{"compound": "In3PAsSb", "space_group": "Cm", "system": "+3% [100] uniaxial strain, lateral dimensions fixed", "method": "PBEsol", "E_strain [meV per atom]": 7.099, "σ_uniaxial (tensile > 0) [GPa]": 2.870}
{"compound": "ordered Sc0.6In0.4N", "space_group": "I4/mmm", "system": "+0.75% biaxial strain parallel to (110)", "method": "MACE-MPA-0 (machine-learned potential)", "E_strain [meV per atom]": 1.290, "mean in-plane normal stress in the tension-positive convention [GPa]": 2.229}
{"compound": "ordered Al0.5Ga1.5O3", "space_group": "R3", "system": "+0.8% biaxial strain parallel to (10-10)", "method": "PBEsol", "E_strain [meV per atom]": 1.325, "mean in-plane normal stress in the tension-positive convention [GPa]": 3.089}
{"compound": "ordered Ta0.5Nb0.5C", "space_group": "P4/mmm", "system": "ε_biax = +2% in the (110) plane, all other strains zero", "method": "PET-OMat-S (machine-learned potential)", "E_strain [meV per atom]": 19.62, "mean in-plane normal stress in the tension-positive convention [GPa]": 13.26}
{"compound": "Sc6CdB2Sb", "space_group": "P4/mmm", "system": "+1.2% uniaxial strain along [001]", "method": "PET-OMAD-S (machine-learned potential)", "E_strain [meV per atom]": 1.369, "σ_uniaxial (tensile > 0) [GPa]": 1.900}
{"compound": "Li4TaBiNb2O12", "space_group": "R3", "system": "+3% strain applied along the [0001] axis", "method": "PBEsol", "E_strain [meV per atom]": 5.936, "σ_uniaxial (tensile > 0) [GPa]": 5.963}
{"compound": "ScGe2SbTe5", "space_group": "P3m1", "system": "+1.6% [1-100] uniaxial strain, lateral dimensions fixed", "method": "rev-vdW-DF2", "E_strain [meV per atom]": 1.711, "σ_uniaxial (tensile > 0) [GPa]": 1.224}
{"compound": "WSiC2", "space_group": "P3m1", "system": "ε_biax = -3.6% in the (0001) plane, all other strains zero", "method": "r²SCAN", "remark": "doubtful: it includes the strain energy of another functional's geometry", "E_strain [meV per atom]": 71.58}
{"compound": "chalcopyrite MgSiN2", "space_group": "I-42d", "system": "-3.6% biaxial strain in the (001) plane", "method": "CHGNet 0.3.0 (machine-learned potential)", "E_strain [meV per atom]": 13.87, "mean in-plane normal stress in the tension-positive convention [GPa]": -5.987}
{"compound": "CdCl2", "space_group": "R-3m", "system": "+0.75% biaxial strain in the (0001) plane", "method": "r²SCAN+D3(BJ)", "E_strain [meV per atom]": 0.380, "mean in-plane normal stress in the tension-positive convention [GPa]": 0.515}
{"compound": "ordered NaReAs0.5P0.5", "space_group": "P4mm", "system": "ε_biax = +3% in the (001) plane, all other strains zero", "method": "PET-OMat-S (machine-learned potential)", "E_strain [meV per atom]": 18.38, "mean in-plane normal stress in the tension-positive convention [GPa]": 5.013}
{"compound": "RuCo4Cu", "space_group": "C2/m", "system": "-2.4% strain applied along the [100] axis", "method": "MACE-MPA-0 (machine-learned potential)", "E_strain [meV per atom]": 6.372, "σ_uniaxial (tensile > 0) [GPa]": -7.298}
{"compound": "NbP", "space_group": "I4_1md", "system": "+1.5% biaxial strain parallel to (100)", "method": "PBE", "E_strain [meV per atom]": 6.732, "mean in-plane normal stress in the tension-positive convention [GPa]": 4.434}
{"compound": "GaAl2Sb3", "space_group": "Imm2", "system": "+2.25% [010] uniaxial strain, lateral dimensions fixed", "method": "MACE-MPA-0 (machine-learned potential)", "E_strain [meV per atom]": 4.171, "σ_uniaxial (tensile > 0) [GPa]": 1.945}
{"compound": "Ni", "system": "+1.5% biaxial strain parallel to (001)", "method": "MEAM (force field)", "E_strain [meV per atom]": 3.593, "mean in-plane normal stress in the tension-positive convention [GPa]": 3.553}
{"compound": "ordered AlP0.5As0.25Sb0.25", "space_group": "P-42m", "system": "-2.4% strain applied along the [110] axis", "method": "PBE", "E_strain [meV per atom]": 4.701, "σ_uniaxial (tensile > 0) [GPa]": -2.645}
{"compound": "InGa4YN6", "space_group": "P3m1", "system": "-1% biaxial strain parallel to (0001)", "method": "PET-OMat-S (machine-learned potential)", "E_strain [meV per atom]": 2.343, "mean in-plane normal stress in the tension-positive convention [GPa]": -2.825}
{"compound": "Cs2LiBiBr6", "space_group": "Fm-3m", "system": "-0.5% strain applied along the [111] axis", "method": "MACE-MPA-0 (machine-learned potential)", "E_strain [meV per atom]": 0.062, "σ_uniaxial (tensile > 0) [GPa]": -0.110}
{"compound": "CuAu-ordered Ga2SbAs", "space_group": "P-4m2", "system": "+1.6% biaxial strain in the (110) plane", "method": "LDA", "E_strain [meV per atom]": 3.801, "mean in-plane normal stress in the tension-positive convention [GPa]": 1.507}
{"compound": "KNaGeAs2", "space_group": "Ima2", "system": "-0.5% biaxial strain parallel to (001)", "method": "PBE", "E_strain [meV per atom]": 0.239, "mean in-plane normal stress in the tension-positive convention [GPa]": -0.229}
{"compound": "Mg2Cd3ZnTe6", "space_group": "C222", "system": "-0.5% uniaxial strain along [100]", "method": "PET-OMAD-S (machine-learned potential)", "E_strain [meV per atom]": 0.063, "σ_uniaxial (tensile > 0) [GPa]": -0.121}
{"compound": "ordered Sn0.25Ge0.5Si0.25O2", "space_group": "C2/m", "system": "-1% strain applied along the [001] axis", "method": "MACE-MPA-0 (machine-learned potential)", "E_strain [meV per atom]": 0.641, "σ_uniaxial (tensile > 0) [GPa]": -2.060}
{"compound": "CoFeB", "space_group": "Ima2", "system": "-1.6% biaxial strain parallel to (001)", "method": "PBEsol", "remark": "doubtful", "E_strain [meV per atom]": 6.527}
{"compound": "TaNb5AsP5", "space_group": "Cm", "system": "+1.5% biaxial strain parallel to (010)", "method": "PBEsol", "E_strain [meV per atom]": 6.901, "mean in-plane normal stress in the tension-positive convention [GPa]": 4.706}